Simulation summary

## 4H-SiC (P63mc), vacancy of Si, 4H polytype, charge -1, spin 3/2, on the hexagonal site of Si, about C3v symmetry, nucleus: C with 4 Si at 1.88 to 1.90 Å, 2.96 Å from the atom with the most spin, mean of 3 alike
DD-PBE0 on HSE06 geometries results
isotropic HFCC for ¹³C: 4.33 MHz
dipolar part of the ¹³C hyperfine interaction, (A∥ − A_iso)/2: 1.08 MHz
spin density integrated over the atom's Voronoi cell: 0.029 electrons

## cubic diamond (carbon), substitutional Mg (Mg_C), charge -1, spin 1/2, about C3v symmetry, nucleus: C with 4 C at 1.49 to 1.56 Å and 1 Mg at 2.55 Å, 1.49 Å from the atom with the most spin, mean of 3 alike
r2SCAN on HSE06 geometries results
remark: in a test radical the isotropic part was over 25% off the all-electron value
isotropic HFCC for ¹³C: -16.9 MHz
dipolar part of the ¹³C hyperfine interaction, (A∥ − A_iso)/2: 1.91 MHz

## monoclinic gallium oxide, vacant O site paired with substitutional C on the O site (Va_O–C_O), charge +1, spin 1/2, on the O site with 3 Ga at a mean 1.91 Å and the O site with 4 Ga at a mean 2.01 Å, about Cs symmetry, nucleus: C with 3 Ga at 1.91 to 1.94 Å, part of the defect and with the most spin
DD-PBE0 on HSE06 geometries results
remark: this charge is never the stable one
isotropic HFCC for ¹³C: 116 MHz
dipolar part of the ¹³C hyperfine interaction, (A∥ − A_iso)/2: 68.9 MHz
spin density integrated over the atom's Voronoi cell: 0.833 electrons

## α-quartz silica, C interstitial defect (C_i), charge -1, spin 1/2, about C1 symmetry, nucleus: C with 1 O at 1.33 Å and 2 Si at 1.81 Å, part of the defect and with the most spin
DD-PBE0 on HSE06 geometries results
isotropic HFCC for ¹³C: 50.2 MHz
dipolar part of the ¹³C hyperfine interaction, (A∥ − A_iso)/2: 57.4 MHz
spin density integrated over the atom's Voronoi cell: 0.636 electrons

## monoclinic ZrO2 (P21/c), C on O's site, charge +1, spin 1/2, on the O site with 3 Zr at a mean 2.09 Å, about C1 symmetry, nucleus: C with 1 O at 1.38 Å and 3 Zr at 2.28 to 2.50 Å, part of the defect and with the most spin
PBEsol on HSE06 geometries results
remark: this charge is never the stable one
isotropic HFCC for ¹³C: 44.0 MHz
dipolar part of the ¹³C hyperfine interaction, (A∥ − A_iso)/2: 51.5 MHz
spin density integrated over the atom's Voronoi cell: 0.563 electrons

## sapphire (alumina), interstitial O paired with substitutional C on the Al site (O_i–C_Al), charge +2, spin 1/2, about C1 symmetry, nucleus: C with 4 O at 1.37 to 1.41 Å, part of the defect, 2.83 Å from the atom with the most spin
DD-PBE0 on HSE06 geometries results
isotropic HFCC for ¹³C: -3.12 MHz
dipolar part of the ¹³C hyperfine interaction, (A∥ − A_iso)/2: 0.94 MHz
spin density integrated over the atom's Voronoi cell: 0.001 electrons

## β-silicon nitride, substitutional C on the Si site paired with substitutional B on the Si site (C_Si–B_Si), charge 0, spin 1/2, about C1 symmetry, nucleus: C with 3 N at 1.34 to 1.44 Å, part of the defect, 2.57 Å from the atom with the most spin
DD-PBE0 on HSE06 geometries results
isotropic HFCC for ¹³C: 0.22 MHz
dipolar part of the ¹³C hyperfine interaction, (A∥ − A_iso)/2: 0.86 MHz
spin density integrated over the atom's Voronoi cell: -0.001 electrons

## c-indium oxide, vacant O site paired with substitutional C on the O site (Va_O–C_O), charge +1, spin 1/2, about C1 symmetry, nucleus: C with 4 In at 2.11 to 2.45 Å, part of the defect and with the most spin
PBEsol on HSE06 geometries results
remark: this charge is never the stable one
isotropic HFCC for ¹³C: 63.5 MHz
dipolar part of the ¹³C hyperfine interaction, (A∥ − A_iso)/2: 52.8 MHz
spin density integrated over the atom's Voronoi cell: 0.656 electrons

## silicon (Si), F interstitial defect paired with substitutional C (F_i–C_Si), charge 0, spin 1/2, about Cs symmetry, nucleus: C with 4 Si at 1.95 to 2.01 Å, part of the defect, 1.95 Å from the atom with the most spin
r2SCAN on HSE06 geometries results
remark: this charge is never the stable one; probably depends on the cell's size; in a test radical the isotropic part was over 25% off the all-electron value
isotropic HFCC for ¹³C: 92.7 MHz
dipolar part of the ¹³C hyperfine interaction, (A∥ − A_iso)/2: 0.63 MHz